Calculated properties

Calculations on YGa6AlN8 (space group P-42m) with PET-OMAD-S (machine-learned potential) yield a volume of 12.0 Å³/atom.
Calculations on TiV4W (space group F-43m) (ε_biax = -2% in the (001) plane) with DFT-PBEsol yield a volume of 13.8 Å³/atom.
With PET-MAD-S 1.6 (machine-learned potential), we obtain for ZrHfZn (space group I4mm) a volume of 19.9 Å³/atom.
Calculations on V6AgNi (space group Pm-3) with HSE12 yield a volume of 13.1 Å³/atom.
Calculations on Ti3Zn (space group I4/mmm) with WC yield a volume of 15.6 Å³/atom.
Calculations on SrOCl (space group C2/m) with HSE06+D3 yield a volume of 21.0 Å³/atom.
Calculations on GeSi2 (space group Imma) (ε_biax = -3% in the (001) plane) with GFN1-xTB (tight binding) yield a volume of 22.0 Å³/atom.
Calculations on Zn3CdAs4P4 (space group P1) with PET-MAD-S 1.6 (machine-learned potential) yield a volume of 21.0 Å³/atom.
With DFT-r2SCAN, we obtain for Ca4Au4As3P (space group Cm) (remark: doubtful) a volume of 22.0 Å³/atom.
Calculations on YCu2As2 (space group P-3m1) with OFR2 yield a volume of 18.2 Å³/atom.
Calculations on CaMg2H6 (space group P4/mmm) (+1.6% biaxial strain in the (110) plane) with DFT-r2SCAN yield a volume of 12.0 Å³/atom.
With optB88-vdW, we obtain for LaNiSb (space group P63/mmc) a volume of 23.9 Å³/atom.